Computed values

crystal & symmetry & theory & E_f [eV atom⁻¹] \\
\hline
SrGeO3 & Pm-3m, #221 & HSE06 & -2.26 \\